Within r2SCAN-D4//ωB97X-D3(BJ), the gas-phase dissociative electron attachment e⁻ + MoCpH(CO)2 → MoCp(CO)2⁻ + H (remark: not checked against measurements; a ground state's spin is unsure) is found to have a thermodynamic threshold energy at 0 K of 1.03 eV.

The point defect S_{O} in bixbyite indium sesquioxide (spin magnetic moments of 1 and 0 μB in charge states +1 and 0, respectively) was studied in DD-r2SCAN (remark: one charge is never the lowest (negative U); the host also self-traps holes; such values missed their lab check), where its vertical luminescence energy for valence-band hole capture, initial defect charge 0 equals 0.53 eV and its vertical optical ionization energy, hole to the valence band, initial charge state +1 equals 2.88 eV.